compound & case & functional & remark & result \\
\hline
SiO2 on 3C-SiC(001) & C atom (bonded to 4 Si at 1.85 to 1.89 Å; 1.8 Å into the 3C-SiC from the interface) in a stack & PBEsol ΔSCF on HSE06 geometries & atoms' shifts narrowly missed their lab check; one small model of the interface & core-level C 1s binding-energy shift (relative to the mean line inside the 3C-SiC) 0.00 eV; initial-state part of the C 1s shift (relative to the mean line inside the 3C-SiC) -0.18 eV; final-state (screening) part of the C 1s shift (relative to the mean line inside the 3C-SiC) 0.18 eV \\
NH$_2$- and NH-covered beta-phase Si$_3$N$_4$(0001) (6.0 and 6.0 per nm², respectively) & C atom (bonded to 3 H and B; one of 3 alike) of intact adsorbed BMe3, areal coverage of 0.67 per square nanometer & HSE06 ΔSCF on r²SCAN+rVV10 geometries & not checked against measurements & core-level C 1s binding-energy shift (relative to C bonded to 3 H and B in gaseous BMe3) -2.87 eV \\
Cl/Si(100)-(2×1) (1 ML, one Cl per dimer atom) & C atom (bonded to H, C and N; one of 2 alike) of intact adsorbed 1,3-dimethylimidazol-2-ylidene, areal coverage of 0.85 per square nanometer & PBEsol ΔSCF on r²SCAN+rVV10 geometries & not checked against measurements; a bond of the surface opens; less sure, as electrons probably drifted into a level that the hole pulls down & core-level C 1s binding-energy shift (relative to C bonded to H, C and N in gaseous IMe) 0.80 eV \\
dehydrated amorphous SiO$_2$ surface exposing strained silicon atoms and bearing 1.4 free OH groups per square nanometer & C atom (in CH3; bonded to 3 H, and to Si of the surface) of reacted AlMe2Cl (split into CH3AlCl (on O) and CH3 (on Si)), areal coverage of 0.69 per square nanometer & HSE06 ΔSCF on r²SCAN+rVV10 geometries & not checked against measurements; one small patch, and a learned potential made the glass; the surface is metastable, as it has a lower form; other products may be lower & core-level C 1s binding-energy shift (relative to C bonded to 3 H and Al in gaseous AlMe2Cl) 0.63 eV \\
hydroxylated monoclinic ZrO$_2$ ($\bar{1}$11) facet with 4.5 μ-OH groups per nm² & C atom (in C5H9O2; bonded to 4 C) of reacted tBuCOOH (split into C5H9O2 (on Zr) and H (on O)), areal coverage of 0.75 per square nanometer & HSE06 ΔSCF on r²SCAN+rVV10 geometries & not checked against measurements; other products may be lower & core-level C 1s binding-energy shift (relative to C bonded to 4 C in gaseous tBuCOOH) -1.06 eV \\
bare W(110) & C atom (in C3H7Si; bonded to 2 H and 2 C) of reacted Si(nPr)Cl3 (split into C3H7Si (on W) and 3 × Cl (on W)), coverage 0.88 per nm² & r²SCAN ΔSCF on r²SCAN+rVV10 geometries & not checked against measurements; other products may be lower; a charge-transfer final state, so the main line may lie higher & core-level C 1s binding-energy shift (relative to C bonded to 2 H and 2 C in gaseous Si(nPr)Cl3, after adding the adsorbate-free surface's work function) -1.28 eV; final-state (screening) part of the C 1s shift (relative to C bonded to 2 H and 2 C in gaseous Si(nPr)Cl3, after adding the adsorbate-free surface's work function) -1.64 eV \\
clean C54-TiSi$_2$(001) & C atom (bonded to H, C and N, and to Si of the surface) of intact adsorbed pyridine, areal coverage of 0.64 per square nanometer & RPBE ΔSCF on r²SCAN+rVV10 geometries & not checked against measurements; the thin slab distorts; the surface is metastable, as it has a lower form & core-level C 1s binding-energy shift (relative to C bonded to H, N and C in gaseous pyridine, after adding the adsorbate-free surface's work function) -2.61 eV \\
clean TiN(100) & C atom (bonded to H and 2 C, and to Ti of the surface) of intact adsorbed CoCp(CO)2, areal coverage of 0.86 per square nanometer & PBEsol ΔSCF on r²SCAN+rVV10 geometries & not checked against measurements; partly dissociated, with a bond stretched by over 18% & core-level C 1s binding-energy shift (relative to C bonded to H, 2 C and Co in gaseous CoCp(CO)2, after adding the adsorbate-free surface's work function) -4.06 eV \\
bare α-Al2O3(0001) & C atom (bonded to 3 H and C; one of 4 alike) of intact adsorbed Hf(NEtMe)4, coverage 0.73 per nm² & PBEsol ΔSCF on r²SCAN+rVV10 geometries & not checked against measurements & core-level C 1s binding-energy shift (relative to C bonded to 3 H and C in gaseous Hf(NEtMe)4) -0.52 eV \\
clean Ru(0001) & C atom (in C8H20N2Si; bonded to N and 3 C; C-N 1.48 Å, C-C 1.53 Å) of reacted SiH2(NHtBu)2 (split into C8H21N2Si (on Ru) and H (on Ru)), areal coverage of 0.63 per square nanometer & RPBE ΔSCF on r²SCAN+rVV10 geometries & not checked against measurements; other products may be lower; a charge-transfer final state, so the main line may lie higher & core-level C 1s binding-energy shift (relative to C bonded to N and 3 C in gaseous SiH2(NHtBu)2, after adding the adsorbate-free surface's work function) -0.42 eV \\
clean, distorted cubic TaN(100) surface & C atom (bonded to O and Mo, and to 2 Ta of the surface; one of 2 alike) of intact adsorbed Mo(CO)6, areal coverage of 0.65 per square nanometer & r²SCAN ΔSCF on r²SCAN+rVV10 geometries & not checked against measurements; the thin slab distorts; the surface is metastable, as it has a lower form; the slab is probably too thin, so it may be 0.4 eV off & core-level C 1s binding-energy shift (relative to C bonded to O and Mo in gaseous hexacarbonylmolybdenum, after adding the adsorbate-free surface's work function) -5.77 eV; initial-state part of the C 1s shift (relative to C bonded to O and Mo in gaseous hexacarbonylmolybdenum, after adding the adsorbate-free surface's work function) -2.01 eV; final-state (screening) part of the C 1s shift (relative to C bonded to O and Mo in gaseous hexacarbonylmolybdenum, after adding the adsorbate-free surface's work function) -3.76 eV \\
hydroxylated (111)-oriented MgO slab with 13.1 bridged OH groups per nm² & C atom (in C6H18HfN3; bonded to 3 H and N; one of 6 alike) of the adsorbed product of the step O-H* + Hf(NMe2)4 → O-Hf(NMe2)3* + HNMe2, areal coverage of 1.09 per square nanometer & r²SCAN ΔSCF on r²SCAN+rVV10 geometries & not checked against measurements; the product may have lower forms & core-level C 1s binding-energy shift (relative to C bonded to 3 H and N in gaseous Hf(NMe2)4) -2.76 eV; initial-state part of the C 1s shift (relative to C bonded to 3 H and N in gaseous Hf(NMe2)4) -1.86 eV; final-state (screening) part of the C 1s shift (relative to C bonded to 3 H and N in gaseous Hf(NMe2)4) -0.90 eV \\
Mo(110), with half a layer of O in threefold hollows (2×1) & C atom (bonded to 2 H, C and I) of intact adsorbed EtI, coverage 0.89 per nm² & r²SCAN ΔSCF on r²SCAN+rVV10 geometries & not checked against measurements & core-level C 1s binding-energy shift (relative to C bonded to 2 H, C and I in gaseous EtI, after adding the adsorbate-free surface's work function) -1.91 eV; initial-state part of the C 1s shift (relative to C bonded to 2 H, C and I in gaseous EtI, after adding the adsorbate-free surface's work function) 1.12 eV; final-state (screening) part of the C 1s shift (relative to C bonded to 2 H, C and I in gaseous EtI, after adding the adsorbate-free surface's work function) -3.03 eV \\
clean RuAl(110) & C atom (in C5MoO5; bonded to O and Mo, and to 2 Ru of the surface; one of 2 alike) of reacted Mo(CO)6 (split into C5MoO5 (on Al and Ru) and CO (on Al and Ru)), areal coverage of 1.00 per square nanometer & r²SCAN ΔSCF on r²SCAN+rVV10 geometries & not checked against measurements; other products may be lower & core-level C 1s binding-energy shift (relative to C bonded to O and Mo in gaseous hexacarbonylmolybdenum, after adding the adsorbate-free surface's work function) -3.42 eV; initial-state part of the C 1s shift (relative to C bonded to O and Mo in gaseous hexacarbonylmolybdenum, after adding the adsorbate-free surface's work function) -0.39 eV; final-state (screening) part of the C 1s shift (relative to C bonded to O and Mo in gaseous hexacarbonylmolybdenum, after adding the adsorbate-free surface's work function) -3.03 eV \\
Ir(111) surface with a 1/4 ML (2×2) oxygen overlayer in fcc hollow sites & C atom (in C2H5; bonded to 3 H and C) of reacted ZnEt2 (split into C2H5Zn (on Ir) and C2H5 (on Ir)), areal coverage of 0.98 per square nanometer & PBEsol ΔSCF on r²SCAN+rVV10 geometries & not checked against measurements; other products may be lower & core-level C 1s binding-energy shift (relative to C bonded to 3 H and C in gaseous ZnEt2, after adding the adsorbate-free surface's work function) -1.30 eV \\
a-HfO$_2$ with OH coverage of 6.7 nm⁻² & C atom (bonded to H, O and 2 C) of intact adsorbed iPrOH, areal coverage of 0.84 per square nanometer & PBEsol ΔSCF on r²SCAN+rVV10 geometries & not checked against measurements; one small patch, and a learned potential made the glass & core-level C 1s binding-energy shift (relative to C bonded to H, O and 2 C in gaseous iPrOH) -1.01 eV \\
(0001)-oriented wurtzite-phase ZnO, surface-hydroxylated to 5.6 bridging OH groups/nm² & C atom (in C2F3O2; bonded to 2 O and C) of the adsorbed product of the step OH* + CF3COOH → O2CCF3* + H2O, areal coverage of 0.92 per square nanometer & HSE06 ΔSCF on r²SCAN+rVV10 geometries & not checked against measurements; the slab has an unscreened polarization field; the product may have lower forms; less sure, as electrons probably drifted into a level that the hole pulls down & core-level C 1s binding-energy shift (relative to C bonded to 2 O and C in gaseous CF3COOH) -4.04 eV \\
bare (0001)-oriented slab of hexagonal La$_2$O$_3$ & C atom (in C2H6N; bonded to 3 H and N, and to La of the surface) of the adsorbed product of the step SiMe3(NMe2) → SiMe3* + NMe2*, areal coverage of 0.83 per square nanometer & PBEsol ΔSCF on r²SCAN+rVV10 geometries & not checked against measurements; the product may have lower forms; a little less sure, as it converged slowly & core-level C 1s binding-energy shift (relative to C bonded to 3 H and N in gaseous SiMe3(NMe2)) -0.90 eV \\
clean Rh(111) & C atom (bonded to 2 O and C) of intact adsorbed acetic acid, areal coverage of 1.01 per square nanometer & r²SCAN ΔSCF on r²SCAN+rVV10 geometries & not checked against measurements & core-level C 1s binding-energy shift (relative to C bonded to 2 O and C in gaseous AcOH, after adding the adsorbate-free surface's work function) -2.42 eV; initial-state part of the C 1s shift (relative to C bonded to 2 O and C in gaseous AcOH, after adding the adsorbate-free surface's work function) 1.58 eV; final-state (screening) part of the C 1s shift (relative to C bonded to 2 O and C in gaseous AcOH, after adding the adsorbate-free surface's work function) -4.00 eV \\
bare GaN(10-10) & C atom (in CH3; bonded to 3 H, and to Ga of the surface) of reacted InMe3 (split into CH3In (on Ga and N), CH3 (on N) and CH3 (on Ga)), coverage 1.01 per nm² & HSE06 ΔSCF on r²SCAN+rVV10 geometries & not checked against measurements; other products may be lower & core-level C 1s binding-energy shift (relative to C bonded to 3 H and In in gaseous InMe3) -1.18 eV \\
Si0.5Ge0.5(100)-(2×1), with one H on each dimer atom & C atom (in C2H5O2; bonded to H, 2 O and C) of reacted acetic acid (turned into C2H5O2 (with H from the slab, on Si)), coverage 0.82 per nm² & r²SCAN ΔSCF on r²SCAN+rVV10 geometries & not checked against measurements; one random arrangement of the alloy; other products may be lower & core-level C 1s binding-energy shift (relative to C bonded to 2 O and C in gaseous AcOH) -2.68 eV; initial-state part of the C 1s shift (relative to C bonded to 2 O and C in gaseous AcOH) -0.31 eV; final-state (screening) part of the C 1s shift (relative to C bonded to 2 O and C in gaseous AcOH) -2.37 eV \\
CoSi$_2$(111) (bare, Si-Co-Si termination) & C atom (bonded to 3 H and Al; one of 2 alike) of intact adsorbed AlMe3, areal coverage of 0.91 per square nanometer & r²SCAN ΔSCF on r²SCAN+rVV10 geometries & not checked against measurements; at best metastable, as a reacted form is lower & core-level C 1s binding-energy shift (relative to C bonded to 3 H and Al in gaseous AlMe3, after adding the adsorbate-free surface's work function) -1.41 eV; initial-state part of the C 1s shift (relative to C bonded to 3 H and Al in gaseous AlMe3, after adding the adsorbate-free surface's work function) 0.56 eV; final-state (screening) part of the C 1s shift (relative to C bonded to 3 H and Al in gaseous AlMe3, after adding the adsorbate-free surface's work function) -1.97 eV \\
clean NiAl(110) & C atom (bonded to 3 H and C; one of 2 alike) of intact adsorbed acetone, areal coverage of 1.08 per square nanometer & r²SCAN ΔSCF on r²SCAN+rVV10 geometries & not checked against measurements & core-level C 1s binding-energy shift (relative to C bonded to 3 H and C in gaseous acetone, after adding the adsorbate-free surface's work function) -2.09 eV; initial-state part of the C 1s shift (relative to C bonded to 3 H and C in gaseous acetone, after adding the adsorbate-free surface's work function) 0.43 eV; final-state (screening) part of the C 1s shift (relative to C bonded to 3 H and C in gaseous acetone, after adding the adsorbate-free surface's work function) -2.52 eV \\
clean Cu(111) & C atom (in C2H6Si; bonded to 3 H and Si; one of 2 alike) of the adsorbed product of the step SiMe3* → SiMe2* + Me* (earlier: SiMe3(NMe2) dissociates at its bond to NMe2), areal coverage of 1.14 per square nanometer & r²SCAN ΔSCF on r²SCAN+rVV10 geometries & not checked against measurements; the product may have lower forms & core-level C 1s binding-energy shift (relative to C bonded to 3 H and Si in gaseous SiMe3(NMe2), after adding the adsorbate-free surface's work function) -0.94 eV; initial-state part of the C 1s shift (relative to C bonded to 3 H and Si in gaseous SiMe3(NMe2), after adding the adsorbate-free surface's work function) 1.40 eV; final-state (screening) part of the C 1s shift (relative to C bonded to 3 H and Si in gaseous SiMe3(NMe2), after adding the adsorbate-free surface's work function) -2.34 eV \\